Simulation summary

[r2SCAN] hcp Ru(0001) / 3 atomic planes of O-terminated rutile RuO2(100) / hcp Ru(0001) junction, listed from the bottom up, matched at 12:5:12 surface cells, strained by up to 3%, close-packed rows parallel (remark: this method missed its lab check; an idealized interface; a layer is distorted or partly rebuilt; a lower structure may exist): work of adhesion Wad between the bottom Ru layer and the RuO₂ = 3.40 J m-2